r2SCAN+rVV10 run on GeH3BCl5AsSi (P21/m), at 1 GPa finished: electron effective mass m* = 1.88 mₑ
r2SCAN-L run on AgO2Y (P63/mmc) finished: electron effective mass m* = 0.62 mₑ
r2SCAN+D3(BJ) run on C2H18HgN2O12S2 (P-1), at 1 GPa finished: electron effective mass m* = 1.36 mₑ
GGA-PBEsol run on Ba2HfZrF12 (C222), +0.5% biaxial strain in the (100) plane (remark: doubtful: two programs disagree under PBEsol) finished: electron effective mass m* = 8.15 mₑ
r2SCAN+D3(BJ) run on ordered Hf0.75Ti0.25S0.5Se1.5 (C2/m) finished: electron effective mass m* = 0.54 mₑ
rev-vdW-DF2 run on HfPtS4 (C2/m) finished: electron effective mass m* = 0.38 mₑ
BLYP run on GeMg2O4 (P-3m1) finished: electron effective mass m* = 0.38 mₑ
r2SCAN+D3(BJ)-ATM run on C12H16CdN2O8 (C2/m) finished: electron effective mass m* = 2.30 mₑ